compound & space group & observed & method & shear modulus [GPa] & Young modulus [GPa] \\
\hline
(PH$_4$)Cl·3HF & No. 1 & - & r²SCAN+rVV10 & 7 & 18 \\
MnV$_5$Cl$_{12}$ & No. 12 & - & r²SCAN+U+rVV10 & 14 & 36 \\
ZnPdO$_3$ & No. 148 & - & r²SCAN+rVV10 & 53 & 146 \\
Sr$_6$Y$_2$ZrN$_6$ & No. 162 & - & DFT (r2SCAN) & 19 & 51 \\
Sc2Ti3Sn3 & P63/mcm & - & DFT (r2SCAN) & 51 & 128 \\
HgGa$_2$SiAs$_4$ & No. 121 & - & DFT (r2SCAN) & 42 & 104 \\
HfWRe$_2$N$_6$ & No. 20 & - & DFT (r2SCAN) & 168 & 413 \\
TiW7 & Im-3m & - & DFT (r2SCAN) & 132 & 345 \\
LiCdInP$_2$ & No. 115 & - & DFT (r2SCAN) & 38 & 94 \\
Lu3Au3Sb4 & I-43d & - & r²SCAN+rVV10 & 45 & 116 \\
Na2InIrS4 & P4122 & - & DFT (r2SCAN) & 41 & 103 \\
YRu$_3$B$_2$ & No. 191 & - & r²SCAN+rVV10 & 114 & 296 \\
karrooite (magnesium dititanate) & - & Young's modulus 250 GPa (298 K) & DFT (r2SCAN) & 35 & 100 \\
LuTaC2 & R-3m & - & DFT (r2SCAN) & 183 & 434 \\
orthorhombic AgNbSe3 & Pnma & - & r²SCAN+rVV10 & 10 & 26 \\
Zr3Ti2MoN & Fd-3m & - & DFT (r2SCAN) & 59 & 157 \\
IrPTe & No. 29 & - & DFT (r2SCAN) & 111 & 272 \\
CuTeSeI & No. 14 & - & r²SCAN+rVV10 & 11 & 27 \\
KAl2GeAs & P3m1 & - & r²SCAN+rVV10 & 32 & 78 \\
HfNbBi$_2$ & No. 11 & - & r²SCAN+D4 & 21 & 55 \\
Sc3SnB & Pm-3m & - & DFT (r2SCAN) & 75 & 175 \\
CaGaC$_3$ & No. 194 & - & DFT (r2SCAN) & 83 & 201 \\
NaBC & No. 194 & - & r²SCAN+rVV10 & 121 & 285 \\
Th$_2$SnGeTe$_2$ & No. 25 & - & DFT (r2SCAN) & 44 & 112 \\
NbVO$_4$ & No. 12 & - & r²SCAN+U & 62 & 167 \\
Cu$_2$Ta$_4$O$_{11}$ & No. 20 & - & r²SCAN+U & 39 & 108 \\
Hf$_5$N$_4$ & No. 87 & - & DFT (r2SCAN) & 130 & 330 \\
Rb$_2$TeS$_2$ & No. 36 & - & r²SCAN+rVV10 & 12 & 30 \\
Y$_2$RhAg & No. 225 & - & DFT-PBEsol & 30 & 83 \\
TlReO4 & I41/a & - & r²SCAN+rVV10 & 8 & 22 \\
Cu$_2$HgSnSe$_2$S$_2$ & No. 5 & - & DFT (r2SCAN) & 23 & 62 \\
BeGaBSe$_4$ & No. 82 & - & r²SCAN+rVV10 & 41 & 102 \\